Calculated properties

Cr at the coincidence interface of Ru(0001) with β-Si3N4(0001), most stable site, one solute atom per 1.58 nm², matched at 25:3 surface cells, rotated by 30°, Si3N4 strained by 2.6% and 2.6% / r²SCAN (remark: an idealized interface, with no sites tried inside the Si3N4) / shortest Cr-N distance from the solute: 2.00 Å / shortest Cr-Ru distance from the solute: 2.59 Å / Bader charge of the Cr solute: 1.02 e / Hirshfeld magnetic moment of the Cr solute: 2.72 μB / Voronoi volume of the Cr solute: 14.7 Å³